Calculated properties

amorphous Si3N4 film surface with NH2 and NH site densities of 4.3 and 4.3 nm⁻², respectively, bis(cyclopentadienyl)dimethylhafnium adsorbed on a full inhibitor layer of acetic acid (bound by AcOH + NH2* → C2H3O2* + NH3; 4.3 per nm²), 1.16 nm² surface unit cell, gas-phase pressure of 10 Pa by transition-state theory on r2SCAN+rVV10 (remark: not checked against measurements; one patch of a glass that a learned potential made; the slab has a lower form; with estimated vibrations) => log10 of the equilibrium fractional coverage by the intact molecule, ignoring reactions (250 °C) -6.5
clean tungsten (110) surface, bis(tert-butylimido)bis(dimethylamido)molybdenum adsorbed on a full inhibitor layer of bis(dimethylamino)dimethylsilane (bound by SiMe2(NMe2)2 → SiC4H12N* + C2H6N*; 1.3 per nm²), 1.48 nm² surface unit cell, gas-phase pressure of 10 Pa by transition-state theory on rev-vdW-DF2//r2SCAN+rVV10 (remark: not checked against measurements; with estimated vibrations) => log10 of the equilibrium fractional coverage by the intact molecule, ignoring reactions (250 °C) -10.4